Q: What does r2SCAN give for Cu1 Hf8 Pd3 (P4/mmm)?
A: The resistivity–mean free path product along the worst axis is 34.1 ×10⁻¹⁶ Ω m².

Task: estimate the r2SCAN result for Cu6 Ga4 Sr1 (P-6m2).
Answer: resistivity–mean free path product along the worst axis 14.4 ×10⁻¹⁶ Ω m²

Task: estimate the r2SCAN result for CrMnFeGa (I-4m2).
Answer: resistivity–mean free path product along the worst axis 17.6 ×10⁻¹⁶ Ω m² and transport spin polarisation -35 %

Q: What does r2SCAN give for Ga4 Mg1 Sn3 Sr2 (P-4m2)?
A: The resistivity–mean free path product along the worst axis is 88.0 ×10⁻¹⁶ Ω m².

Q: What does r2SCAN give for Al2 Au4 Y3 (Amm2)?
A: The resistivity–mean free path product along the worst axis is 26.9 ×10⁻¹⁶ Ω m².

Task: estimate the r2SCAN result for GdIrSi3 (I4mm).
Answer: resistivity–mean free path product along the worst axis 24.2 ×10⁻¹⁶ Ω m²

Q: What does r2SCAN give for Ti2Ta4Al3C3 (C2/c)?
A: The resistivity–mean free path product along the worst axis is 32.7 ×10⁻¹⁶ Ω m².

Task: estimate the r2SCAN result for In3 Pd3 Zn1 (R-3m).
Answer: resistivity–mean free path product along the worst axis 9.79 ×10⁻¹⁶ Ω m²

Task: estimate the r2SCAN result for Co1 La2 P1 (Amm2).
Answer: resistivity–mean free path product along the worst axis 85.7 ×10⁻¹⁶ Ω m² and transport spin polarisation -10 %

Q: What does r2SCAN give for Co1 Fe1 S4 (P21/c)?
A: The resistivity–mean free path product along the worst axis is 101 ×10⁻¹⁶ Ω m² and the transport spin polarisation is 100 %.

Q: What does r2SCAN give for BaLa2Ag2In2 (R-3m)?
A: The resistivity–mean free path product along the worst axis is 37.7 ×10⁻¹⁶ Ω m².

Task: estimate the r2SCAN result for Ge1 Sb2 Zr5 (I4/mcm).
Answer: resistivity–mean free path product along the worst axis 33.8 ×10⁻¹⁶ Ω m²

Task: estimate the r2SCAN result for CoPd2Pt8 (C2/m).
Answer: resistivity–mean free path product along the worst axis 10.2 ×10⁻¹⁶ Ω m² and transport spin polarisation -1 %

Task: estimate the r2SCAN result for Y2RhPt3In2 (P3m1).
Answer: resistivity–mean free path product along the worst axis 21.6 ×10⁻¹⁶ Ω m²

Task: estimate the r2SCAN result for monostrontium ruthenate (SrRuO3) (R-3c).
Answer: resistivity–mean free path product along the worst axis 25.1 ×10⁻¹⁶ Ω m² and transport spin polarisation -100 %

Task: estimate the r2SCAN result for As2 Co1 Pd2 Rh1 (P-4m2).
Answer: resistivity–mean free path product along the worst axis 43.7 ×10⁻¹⁶ Ω m²

Task: estimate the r2SCAN result for Al16 Co3 Hf4 (P4/mmm).
Answer: resistivity–mean free path product along the worst axis 44.8 ×10⁻¹⁶ Ω m²

Q: What does r2SCAN give for Ni1 P4 (C2/m)?
A: The resistivity–mean free path product along the worst axis is 16.2 ×10⁻¹⁶ Ω m².

Task: estimate the r2SCAN result for Ni2Pd5Pt2 (C2/m).
Answer: resistivity–mean free path product along the worst axis 11.6 ×10⁻¹⁶ Ω m² and transport spin polarisation 16 %

Q: What does r2SCAN give for Si1 Ti1 Zn2 (P4/mmm)?
A: The resistivity–mean free path product along the worst axis is 18.8 ×10⁻¹⁶ Ω m².

Task: estimate the r2SCAN result for Ge1 Hf1 Rh5 (P4/mmm).
Answer: resistivity–mean free path product along the worst axis 10.1 ×10⁻¹⁶ Ω m²

Q: What does r2SCAN give for Ca2 Zn1 (I4/mcm)?
A: The resistivity–mean free path product along the worst axis is 15.0 ×10⁻¹⁶ Ω m².

Task: estimate the r2SCAN result for La8RhIr3Au4 (R-3m).
Answer: resistivity–mean free path product along the worst axis 30.1 ×10⁻¹⁶ Ω m²

Q: What does r2SCAN give for Ga6 Zn1 Zr1 (Cmmm)?
A: The resistivity–mean free path product along the worst axis is 17.0 ×10⁻¹⁶ Ω m².

Q: What does r2SCAN give for Ga1 Ge3 Zr2 (Amm2)?
A: The resistivity–mean free path product along the worst axis is 33.5 ×10⁻¹⁶ Ω m².

Task: estimate the r2SCAN result for Co1 Cu1 Ni14 (Amm2).
Answer: resistivity–mean free path product along the worst axis 9.28 ×10⁻¹⁶ Ω m² and transport spin polarisation 65 %

Task: estimate the r2SCAN result for Mg1 Pd1 Ti1 (P4/nmm).
Answer: resistivity–mean free path product along the worst axis 17.7 ×10⁻¹⁶ Ω m²

Q: What does r2SCAN give for Co1 Cr3 Hf2 (C2/m)?
A: The resistivity–mean free path product along the worst axis is 20.2 ×10⁻¹⁶ Ω m² and the transport spin polarisation is 46 %.

Task: estimate the r2SCAN result for Th2CoB10 (Pbam).
Answer: resistivity–mean free path product along the worst axis 37.3 ×10⁻¹⁶ Ω m²

Task: estimate the r²SCAN+rVV10 result for Nb5 S2 (I4/mmm).
Answer: resistivity–mean free path product along the worst axis 27.9 ×10⁻¹⁶ Ω m²

Q: What does r2SCAN give for Al1 La12 Ni5 (Immm)?
A: The resistivity–mean free path product along the worst axis is 31.3 ×10⁻¹⁶ Ω m².

Task: estimate the r2SCAN result for Ca2 Ga3 Ir4 Ta1 (P-4m2).
Answer: resistivity–mean free path product along the worst axis 45.6 ×10⁻¹⁶ Ω m²